Ti2CSb (space group P6_3/mmc, hexagonal)
functional: HISS
density of states N(E) averaged over approximately EF ± 0.2 eV: 0.496 states/eV per atom